With DFT-PBEsol, we obtain for W2AlCuO8 in C2/c, monoclinic a formation energy of -2.13 eV/atom.

With DFT-r2SCAN, we obtain for TiTa5C6 in C2/m, monoclinic (-3% biaxial strain in the (001) plane) a density of states within about 0.4 eV of the Fermi level of 0.294 states/eV per atom, an energy relative to the unstrained cell of 43.22 meV/atom and a mean in-plane stress, positive in tension of -21.66 GPa.